Task: estimate the HSE06 ΔSCF on r2SCAN+rVV10 geometries result for a surface O atom (bonded to H and Si, and to Zr of the adsorbate; 0.3 Å below the adsorbate-free surface's top heavy atom) beside intact adsorbed ZrCl4 on surface of dried amorphous SiO2, with exposed Si atoms under strain and 1.4 free OH per square nanometre (coverage 0.69 per nm²) (remark: its lab check passed, but had no case like this; one small patch, and a learned potential made the glass; the surface is metastable, as it has a lower form; at best metastable, as a reacted form is lower).
Answer: binding energy Eb of the oxygen 1s level with respect to the vacuum level of the surface without adsorbates (calibrated to one measured line) 539.48 eV and XPS chemical shift of O 1s from the substrate component 1.32 eV